Computed values

ZnSbO2Br in Cmcm by r2SCAN+D4 -> net spin moment 0.00 Bohr magnetons per atom
Ca3Mg2Bi2Te2 in R-3m by r²SCAN -> net spin moment 0.00 Bohr magnetons per atom